Simulation summary

When Y$_{6}$Pt$_{5}$Ag [Immm, No. 71] is calculated with r2SCAN, the bandwidth of hyperbolic dispersion is 0.00 eV and the average interband ε₂ between 800 and 2500 nm is 15.
When BaPd$_{4}$Pt [Cmmm, No. 65] is calculated with r2SCAN, the bandwidth of hyperbolic dispersion is 0.00 eV and the average interband ε₂ between 800 and 2500 nm is 32.
We ran r2SCAN on Mo3Rh3Pd2 [Immm] and found that its bandwidth of hyperbolic dispersion is 0.00 eV and its average interband ε₂ between 800 and 2500 nm is 69.
We ran r²SCAN+rVV10 on SrBi$_{2}$ [P2$_{1}$/m, No. 11] and found that its bandwidth of hyperbolic dispersion is 0.00 eV and its average interband ε₂ between 800 and 2500 nm is 30.
We ran r2SCAN on In$_{3}$Ga$_{8}$Al$_{3}$ [Immm, No. 71] and found that its bandwidth of hyperbolic dispersion is 0.00 eV and its average interband ε₂ between 800 and 2500 nm is 122.
When Ca$_{2}$RuAl$_{3}$ [R-3m, No. 166] is calculated with r2SCAN, the bandwidth of hyperbolic dispersion is 0.00 eV and the average interband ε₂ between 800 and 2500 nm is 30.
We ran r2SCAN on SrMgNi2In4 [Amm2] and found that its bandwidth of hyperbolic dispersion is 0.00 eV and its average interband ε₂ between 800 and 2500 nm is 37.
When YRhPtSi$_{2}$ [I-4m2, No. 119] is calculated with r2SCAN, the bandwidth of hyperbolic dispersion is 0.00 eV and the average interband ε₂ between 800 and 2500 nm is 32.
We ran r2SCAN on Y$_{2}$PdGa$_{2}$ [P4/mbm, No. 127] and found that its bandwidth of hyperbolic dispersion is 0.00 eV and its average interband ε₂ between 800 and 2500 nm is 32.
When Ca$_{8}$Mg$_{2}$Pd [C2/m, No. 12] is calculated with r2SCAN, the bandwidth of hyperbolic dispersion is 0.00 eV and the average interband ε₂ between 800 and 2500 nm is 28.
We ran r2SCAN on LuRuH4 [Ama2] and found that its bandwidth of hyperbolic dispersion is 1.51 eV and its average interband ε₂ between 800 and 2500 nm is 2.2.
When Sr$_{3}$Pd$_{2}$Zn$_{9}$ [Immm, No. 71] is calculated with r2SCAN, the bandwidth of hyperbolic dispersion is 0.00 eV and the average interband ε₂ between 800 and 2500 nm is 43.